1. Co substituting for Al at the Σ7 (321)[-111] symmetric tilt grain boundary in CsCl-type NiAl, 1.09 solute atoms per nm²: DFT-r2SCAN (remark: not checked against measurements) segregation energy from the same sort of site in bulk NiAl (negative if bound) (most stable site) -0.29 eV